DFT results

[r2SCAN with spin-orbit coupling] K2CuSb [Cmcm], temperature: 300, doping: 18: m_c* (electrons, n = 10¹⁸ cm⁻³, T = 300 K) = 0.45 m_0, peak thermoelectric power factor (PF) for electrons at 300 K with a constant relaxation time of 10 fs = 3.6 μW/(cm K²), (S²σ)_max for electron doping along the highest-PF axis (CRTA, τ = 10 fs, T = 300 K) = 7.3 μW/(cm K²), hole conductivity effective mass at p = 10¹⁸ cm⁻³ and 300 K = 1.96 m_0, peak thermoelectric power factor (PF) for holes at 300 K with a constant relaxation time of 10 fs = 9.3 μW/(cm K²), maximum p-type power factor along the best axis at 300 K (τ = 10 fs) = 15.3 μW/(cm K²)